| compound | symmetry | case | method | median energy of the optical transitions [eV] |
|---|---|---|---|---|
| rutile GeO2 | P42/mnm, tetragonal | - | HSE06 | 13.10 |
| InVO4 | I41/a, tetragonal | - | r2SCAN | 6.272 |
| Sc2AlGaN4 | Pm, monoclinic | 1 + 1 superlattice | HSE06+BSE | 6.288 |
| LiBS2 | I-42d | - | HSE06 | 7.907 |
| GeSeS | Pmmn, orthorhombic | 4 + 4 superlattice | GW (G0W0@HSE06) | 7.027 |
| CaBi2O4 | C2/m | - | r2SCAN | 6.781 |
| chalcopyrite CuAlS2 | I-42d | - | r2SCANh | 7.699 |
| Rb2CuAuC4 | P4/mmm, tetragonal | 3 + 3 superlattice | N12-SX | 6.103 |